DFT results

formula	space group	system	method	result
TiTaMo<sub>2</sub>	P4/mmm	neutral Mo antisite on the Ta site (Mo<sub>Ta</sub>), 32-atom simulation cell	DFT (PBEsol)	density of states within about 0.4 eV of the Fermi energy 1.130 states/eV per atom
ordered Sr<sub>0.5</sub>Ca<sub>0.5</sub>N<sub>2</sub>	C2	Eu incorporated on the Sr sublattice (Eu<sub>Sr</sub>), 1 of 4 replaced	DFT (PBEsol)	density of states within about 0.4 eV of the Fermi energy 0.487 states/eV per atom; spin polarization near the Fermi level 10.30 %; total spin magnetic moment of the cell 6.118 Bohr magnetons; maximum site-projected spin moment 6.364 Bohr magnetons
HfIr<sub>6</sub>Ga<sub>5</sub>	Immm	neutral Ir antisite on the Ga site (Ir<sub>Ga</sub>) (next to 6 Ga and 8 Ir), 24-atom simulation cell	HISS	density of states within about 0.4 eV of the Fermi energy 0.221 states/eV per atom
Ba5La3S8	R-3m	Cs substituting for Ba (site 2 of 3), 1 in 10	WC	density of states within about 0.4 eV of the Fermi energy 0.301 states/eV per atom